First-principles data

According to CCSD(T)//ωB97X-D3(BJ), the gas-phase dissociative electron attachment e⁻ + CoF(CO)2 → Co(CO)2⁻ + F (remark: not checked against measurements; a ground state's spin is unsure) has a thermochemical reaction threshold ΔE(0 K) of 3.87 eV.
According to PBE0-D3(BJ)//ωB97X-D3(BJ), the gas-phase dissociative electron attachment e⁻ + SbH2(tBu) → SbH(tBu)⁻ + H (remark: not checked against measurements) has a thermochemical reaction threshold ΔE(0 K) of 1.56 eV.